Computed values

A (11-2) slab of monoclinic Rb$_2$HgZn$_2$GeTe$_6$ (space group C2/c, No. 15) was studied in r2SCAN+rVV10, where its surface energy equals 0.3 J/m^2.
A (111) slab of tetragonal Ni$_3$CuGe$_6$ (space group I4/mmm, No. 139) (spin polarisation off) was studied in r²SCAN, where its surface energy equals 0.7 J/m^2.
Within r2SCAN+U, a (02-27) slab of rhombohedral Ba$_2$NiTeO$_6$ (space group R-3m, No. 166) (remark: may be polar) is found to have a surface energy of 1.0 J/m^2.
Within r²SCAN, a (101) slab of orthorhombic Pd$_3$S (space group Cmcm, No. 63) is found to have a surface energy of 1.1 J/m^2.
Within r2SCAN+rVV10, the (111) surface of CuSbS2 (space group C2/c) is found to have a surface energy of 0.4 J/m^2.
The (2-1-13) surface of Zr2Te3 (space group R-3) was studied in r2SCAN+rVV10, where its surface energy equals 0.7 J/m^2.
Within r2SCAN+rVV10, a (111) slab of monoclinic ordered CdIn$_3$SnAs$_{0.5}$P$_{4.5}$ (space group C2, No. 5) (remark: may be polar) is found to have a surface energy of 0.9 J/m^2.
The (110) surface of ZrTe2Br5 (space group C2/m) was studied in r2SCAN+rVV10, where its surface energy equals 0.2 J/m^2.
A (201) slab of monoclinic Pt$_2$SnO$_6$ (space group C2/m, No. 12) was studied in r²SCAN, where its surface energy equals 0.4 J/m^2.
A (110) slab of tetragonal Mn$_2$TiO$_6$ (space group P4$_2$/mnm, No. 136) was studied in r²SCAN, where its surface energy equals 1.0 J/m^2.
Within r²SCAN, the (10-10) surface of TaNbC2 (space group P63/mmc) is found to have a surface energy of 2.5 J/m^2.
A (0001) slab of trigonal Cr(IO$_3$)(SeO$_3$) (space group P3, No. 143) was studied in r2SCAN+U, where its surface energy equals 0.7 J/m^2.
A (21-30) slab of hexagonal Ti$_3$Se$_4$ (space group P6$_3$/m, No. 176) was studied in GGA-PBEsol, where its surface energy equals 0.9 J/m^2.
The (12-32) surface of Pb3As4O9 (space group R3m) was studied in r²SCAN, where its surface energy equals 0.4 J/m^2.
Within r²SCAN, the (130) surface of SrSbO2Br (space group Cmcm) is found to have a surface energy of 0.4 J/m^2.
Within r²SCAN, a (001) slab of monoclinic LaSc$_3$Te$_6$ (space group C2/m, No. 12) is found to have a surface energy of 0.5 J/m^2.
Within r²SCAN, a (011) slab of orthorhombic CsGaSCl$_2$ (space group Pnma, No. 62) is found to have a surface energy of 0.1 J/m^2.
Within r²SCAN, a (0001) slab of trigonal Hf$_3$C$_2$O (space group P-3m1, No. 164) is found to have a surface energy of 1.1 J/m^2.
A (20-1) slab of monoclinic ordered Ta$_{0.5}$Nb$_{0.5}$N (space group Pm, No. 6) was studied in r²SCAN, where its surface energy equals 3.1 J/m^2.
A (0001) slab of trigonal PtGa$_2$V$_2$Te$_7$ (space group P3m1, No. 156) was studied in r2SCAN+D4, where its surface energy equals 0.1 J/m^2.
The (11-20) surface of ScHf3Be4Ge4 (space group P-6m2) was studied in GGA-PBEsol, where its surface energy equals 2.2 J/m^2.
A (102) slab of monoclinic LaSeS (space group P2$_1$/c, No. 14) was studied in r²SCAN, where its surface energy equals 0.6 J/m^2.
A (110) slab of orthorhombic Pd$_3$Zn$_4$ (space group Immm, No. 71) was studied in r²SCAN, where its surface energy equals 1.2 J/m^2.
Within r²SCAN, a (101) slab of tetragonal Hf$_2$Ni$_2$Sn (space group P4$_2$/mnm, No. 136) (different cut, spin-unpolarized) is found to have a surface energy of 1.8 J/m^2.